Computed values

Within MACE-MPA-0 (machine-learned potential), a neutral Na vacancy (VNa) (site 1 of 2) in Na₂YInI₆ (R3) (supercell size: 30 atoms, reference: pure elements) is found to have a defect formation energy of 2.18 eV.

Within PET-OMat-S (machine-learned potential), a neutral Sb vacancy (site 3 of 5) in Sb10Se3 (R-3m) (52-atom cell, Sb-rich) (remark: doubtful: it includes the strain energy of another functional's geometry) is found to have a defect formation energy of 1.36 eV.

Within OFR2, a neutral Ta vacancy (VTa) (next to 1 Mo and 7 W) in Ta₆W₅Mo (Immm) (supercell size: 24 atoms, reference: pure elements) (remark: doubtful: it includes the strain energy of another functional's geometry) is found to have a defect formation energy of 5.03 eV.

Neutral antisite Pt on the In sublattice (PtIn) in Pt₉In₂Bi (P4/mmm) (supercell size: 24 atoms, reference: pure elements) was studied in HSE06 hybrid DFT (remark: doubtful: it includes the strain energy of another functional's geometry), where its defect formation energy equals 2.81 eV.

A neutral Cr vacancy (VCr) (site 4 of 4) in KCr₃S₅ (C2/m) (supercell size: 36 atoms, reference: pure elements) was studied in AM05 (remark: not the ground state; doubtful: it includes the strain energy of another functional's geometry), where its defect formation energy equals 2.61 eV.

Within r2SCAN meta-GGA, a neutral interstitial N atom (Nᵢ) in Ta₃W (P4/mmm) (32-site supercell, μ_W at the W-rich limit) is found to have a defect formation energy of -2.17 eV.

A neutral Mo vacancy (Vac(Mo)) in VWMoMn (F4̄3m) (supercell size: 32 atoms, reference: pure elements) was studied in r2SCAN meta-GGA (remark: doubtful: the cells may be in different spin or electronic states, so their differences needn't come from the stated change), where its defect formation energy equals 1.69 eV.

A neutral Zr vacancy (VZr) in CsUZrTe₅ (Pmma) (supercell size: 32 atoms, reference: pure elements) was studied in GGA-PBEsol, where its defect formation energy equals 3.00 eV.

Within r2SCAN meta-GGA, a neutral In vacancy (site 1 of 2) in InGaAlP3 (Pm) (24-atom cell, from the pure elements) is found to have a defect formation energy of 4.39 eV.

Within PET-OMat-S (machine-learned potential), neutral antisite Cu on the Ag sublattice (CuAg) in YAgCuIn (F4̄3m) (supercell size: 32 atoms, reference: pure elements) is found to have a defect formation energy of 0.03 eV.

A neutral K vacancy (VK) (site 1 of 2) in K₂NaSbCl₆ (R3) (supercell size: 30 atoms, reference: pure elements) was studied in r²SCAN+D3(BJ), where its defect formation energy equals 4.54 eV.

Within HSE06 hybrid DFT, a neutral Bi vacancy (VBi) in Sr₂BiF₂ (I4/mmm) (supercell size: 25 atoms, reference: pure elements) (remark: doubtful: it includes the strain energy of another functional's geometry) is found to have a defect formation energy of 1.18 eV.

Within WC, a neutral interstitial H atom (Hᵢ) in In₂Ga₅As₆Sb (Cm) (supercell size: 42 atoms, reference: pure elements) (remark: doubtful: it includes the strain energy of another functional's geometry) is found to have a defect formation energy of 1.58 eV.

A neutral Y vacancy (VY) in Mg₂YAu (F4̄3m) (supercell size: 32 atoms, reference: pure elements) was studied in GGA-PBEsol (remark: doubtful: a reported test of magnetic order or of stability may not show what is said of it), where its defect formation energy equals -0.38 eV.

Neutral antisite Pd on the Fe sublattice (PdFe) (next to 8 Co and 4 Fe) in Fe₃Co₇Pd₂ (Pmmm) (supercell size: 36 atoms, reference: pure elements) was studied in MACE-MPA-0 (machine-learned potential), where its defect formation energy equals 0.09 eV.

A neutral Zn vacancy (VZn) (site 3 of 7) in ordered Mg₀.₁₂₅Zn₀.₈₇₅S₀.₈₇₅Te₀.₁₂₅ (P1) (supercell size: 32 atoms, reference: pure elements) was studied in r2SCAN meta-GGA, where its defect formation energy equals 2.63 eV.

A neutral Ni-on-As antisite in CoNiAs (Pnma) (24-atom cell, from the pure elements) was studied in MACE-MPA-0 (machine-learned potential), where its defect formation energy equals 1.83 eV.

Within r²SCAN+rVV10+SOC, neutral antisite Ti on the W sublattice (TiW) (site 1 of 3) in Hf₃Ti₂W₃C₄ (P3m1) (supercell size: 48 atoms, reference: pure elements) (remark: doubtful: it includes the strain energy of another functional's geometry) is found to have a defect formation energy of -2.42 eV.

Neutral antisite Sn on the Zr sublattice (SnZr) (14-fold site) in Zr₆Sn₂O (P4/mnc) (supercell size: 36 atoms, reference: pure elements) was studied in GGA-PBEsol, where its defect formation energy equals 0.90 eV.

A neutral Br-on-Cl antisite in RbBrCl2 (R-3m) (48-atom cell, from the pure elements) was studied in AM05 (remark: doubtful: it includes the strain energy of another functional's geometry), where its defect formation energy equals 0.21 eV.

Within r2SCAN meta-GGA, a neutral Pt vacancy (VPt) (13-fold site) in ordered Sr₀.₅Ca₀.₅Pt₄B (P3̄1m) (supercell size: 36 atoms, reference: pure elements) is found to have a defect formation energy of 1.81 eV.

A neutral Cu interstitial in In3AlP2As2 (C2) (32-atom cell, from the pure elements) was studied in PET-OMAD-S+D3(BJ) (machine-learned potential), where its defect formation energy equals 1.00 eV.

Within GGA-PBEsol, neutral antisite Zn on the Cd sublattice (ZnCd) (site 1 of 2) in MgCd₂Zn₃O₆ (Pm) (supercell size: 24 atoms, reference: pure elements) is found to have a defect formation energy of -1.01 eV.

Within PET-OMat-S+D3(BJ) (machine-learned potential), a neutral As vacancy (VAs) (site 1 of 7) in In₄Ga₂AlAs₇ (Cm) (supercell size: 42 atoms, reference: pure elements) is found to have a defect formation energy of 1.93 eV.

A neutral Au-on-Sc antisite (14-fold site) in MgSc3Au2 (P4/mmm) (54-atom cell, from the pure elements) was studied in r2SCAN meta-GGA, where its defect formation energy equals 0.21 eV.

Within r2SCAN meta-GGA, a neutral Sc-on-Hf antisite in ScHfPtPd (F-43m) (32-atom cell, from the pure elements) (remark: doubtful) is found to have a defect formation energy of -0.74 eV.

Within GGA-PBEsol, a neutral Rh vacancy (VRh) in RhPtNi₂Ge₂ (P4mm) (supercell size: 24 atoms, reference: pure elements) is found to have a defect formation energy of 0.97 eV.

A neutral Si vacancy (next to 3 Mo, 5 Si and 2 Zr) in Zr2MoSi6 (C222) (36-atom cell, from the pure elements) was studied in DFT-LDA (remark: doubtful: it includes the strain energy of another functional's geometry), where its defect formation energy equals 2.69 eV.

Within r2SCAN meta-GGA, neutral antisite Au on the Cu sublattice (AuCu) in ZrAuCu₄ (F4̄3m) (supercell size: 24 atoms, reference: pure elements) is found to have a defect formation energy of 0.14 eV.

Within GGA-PBEsol, a neutral N vacancy (VN) (site 2 of 3) in Hf₆N₅ (C2/m) (33-site supercell, μ_N at the N-rich limit) is found to have a defect formation energy of 3.69 eV.

Within PET-OMat-S (machine-learned potential), a neutral Rh vacancy in CaMg2Rh (Pnma) (32-atom cell, from the pure elements) is found to have a defect formation energy of 1.56 eV.

A neutral Ca vacancy (VCa) in Sr₂CaCu₂ (P4/mbm) (supercell size: 30 atoms, reference: pure elements) was studied in HSE06 hybrid DFT (remark: doubtful: it includes the strain energy of another functional's geometry), where its defect formation energy equals 0.57 eV.